Simulation summary

1. diamond-cubic Ge (Fd-3m), Si on Ge's site next to Sn on Ge's site, at the measured lattice, charge 0, C3v symmetry: DFT-PBEsol average Si–Ge bond length (3 bonds of the defect Si, 64-site supercell, single k-point) 2.391 Å